Calculated properties

1. MgCdZn2O4 in I-42m, #121: HSE06 (remark: doubtful: it includes the strain energy of another functional's geometry) mixing energy relative to CdZnO2 and MgZnO2 in the P-4m2 structure -0.749 meV per atom